Computed values

1. W₃Nb₄(0001) surface [R3̄m, rhombohedral], 13.0 Å thick layer: TASK workfunction 3.73 eV
2. ZnRhY, (101̄0)-oriented film, film thickness ~12 Å, plane indexed on the ordered lattice, Pd replacing the outermost Rh atoms: BEEF-vdW workfunction 3.31 eV
3. Zn₂AuMg(100) surface [I4̄m2, tetragonal], 10.1 Å thick layer: PBEsol workfunction 4.19 eV
4. Ga₂SbS₄(100) surface [I4/m, tetragonal], 14.4 Å thick layer: PBEsol workfunction 5.55 eV